Computed values

When Ba₈As₃ in Pm3̄m, No. 221 is calculated with a learned potential, on a structure that the potential relaxed and DFT didn't, the MLIP-relaxed volume (no DFT relaxation) is 42.99 Å3/atom, the E_f (MLIP energy and geometry, not DFT-relaxed) is -0.779 eV per atom and the ML-potential decomposition energy (negative if stable, structure relaxed by the potential and not by DFT) is 104 meV atom⁻¹. When AgBiS₂ in R3̄m, No. 166 is calculated with r2SCAN meta-GGA, the static dielectric constant is 90.8. When LiSrIn in Pnma, No. 62 (wavelength: 300, thickness: 10) is calculated with PBE, from the optical spectrum, the Drude plasma frequency is 1.80 eV. We ran a calculation of effective masses (r2SCAN on HSE06's structure, without spin-orbit coupling) on KCuSnSe₃ in P222₁, No. 17 and found that its avg. m_h* is 1.95 m0, its electron density-of-states effective mass is 0.18 m0, its effective electron mass m_n* in the direction of lowest mass is 0.17 m0, its maximum directional electron effective mass is 0.23 m0, its vertical energy gap from the conduction band edge to the next band up is 1.01 eV and its m*_DOS,h is 7.27 m0. We ran r2SCAN meta-GGA on CsSrBr₃ in Pnma, No. 62 and found that its heat of formation is -2.29 eV per atom. When NaCaPd₂H₄ in P4/mmm, No. 123 is calculated with r2SCAN meta-GGA, the heat of formation is -0.48 eV per atom. We ran HSE06 hybrid DFT on K₂CN₂ in C2/m, No. 12 and found that its calculated minimum vertical gap between the valence and conduction bands is 4.61 eV. We ran r2SCAN with spin-orbit coupling on Na₂SrPb in P6₃/mmc, No. 194 and found that its E_inv (r2SCAN, negative for inverted bands) is -1.06 eV.